ordered Sr2Ag3Al0.5Ga0.5Sn4 (I-42m) | PBEsol (remark: doubtful: the cell and its end members may not have kept one structure) | excess enthalpy over a mechanical mixture of P-4m2 Sr2Ag3AlSn4 and P-4m2 Sr2Ag3GaSn4: 0.259 meV atom⁻¹
Pd6Cu5Ge, (010) surface slab, thickness ≈ 13 Å, indices referred to the ordered cell, Pt substituted for the outermost Cu | r2SCAN | vacuum work function: 5.55 eV
SrAc2S2H4 (I4/mmm), (100) surface, 8.3 Å film | HSE06 | slab thickness between the outermost nuclei: 6.566 Å | minimum interatomic distance: 2.424 Å
Mg5GaSn (P4/mmm), aluminum dopant on a gallium site, substituted fraction x = 1/8 | HISS (remark: doubtful) | density of states N(E) averaged over approximately E_F ± 0.4 eV: 0.220 states/eV per atom